r2SCAN gives Cu₂MnGaSe₄ in I-42m, tetragonal (evaluated at temperature T = 300 K) a frequency below which heat is carried in 100 nm grains (50%) of 49 cm-1 and a frequency below which heat is carried in 100 nm grains (90%) of 109 cm-1. r2SCAN+U gives β-CrPO4 in Cmcm (at 600 K) a frequency below which heat is carried in 100 nm grains (50%) of 144 cm-1 and a frequency below which heat is carried in 100 nm grains (90%) of 315 cm-1. r2SCAN+U gives Mn4Ta2O9 in P-3c1 (at 300 K) a frequency below which heat is carried in 100 nm grains (50%) of 68 cm-1 and a frequency below which heat is carried in 100 nm grains (90%) of 185 cm-1. r2SCAN+rVV10 gives NiMnS₄ in C2/m, monoclinic (evaluated at temperature T = 300 K) a frequency below which heat is carried in 100 nm grains (50%) of 105 cm-1 and a frequency below which heat is carried in 100 nm grains (90%) of 176 cm-1. r2SCAN+U predicts that Mn2VSbO6 in P21/c (at 300 K) has a frequency below which heat is carried in 100 nm grains (50%) of 85 cm-1 and a frequency below which heat is carried in 100 nm grains (90%) of 284 cm-1. r2SCAN predicts that MnGa2Se4 in I-4 (at 300 K) has a frequency below which heat is carried in 100 nm grains (50%) of 46 cm-1 and a frequency below which heat is carried in 100 nm grains (90%) of 90 cm-1. r2SCAN gives Ba₂CuWO₆ in I4/mmm, tetragonal (evaluated at temperature T = 600 K) a frequency below which heat is carried in 100 nm grains (50%) of 85 cm-1 and a frequency below which heat is carried in 100 nm grains (90%) of 351 cm-1. r2SCAN predicts that perovskite NaSbO₃ (evaluated at temperature T = 300 K) has a frequency below which heat is carried in 100 nm grains (50%) of 107 cm-1 and a frequency below which heat is carried in 100 nm grains (90%) of 298 cm-1. r2SCAN+rVV10 predicts that NaSnP in P6₃mc, hexagonal (evaluated at temperature T = 600 K) has a frequency below which heat is carried in 100 nm grains (50%) of 63 cm-1 and a frequency below which heat is carried in 100 nm grains (90%) of 89 cm-1. r2SCAN predicts that BaMg5As4 in P-3m1 (at 300 K) has a frequency below which heat is carried in 100 nm grains (50%) of 75 cm-1 and a frequency below which heat is carried in 100 nm grains (90%) of 186 cm-1. r2SCAN+U predicts that MnScIrO6 in P-31c (at 600 K) has a frequency below which heat is carried in 100 nm grains (50%) of 90 cm-1 and a frequency below which heat is carried in 100 nm grains (90%) of 269 cm-1. r2SCAN gives Na₄ScSbO₆ in C2, monoclinic (evaluated at temperature T = 300 K) a frequency below which heat is carried in 100 nm grains (50%) of 92 cm-1 and a frequency below which heat is carried in 100 nm grains (90%) of 258 cm-1.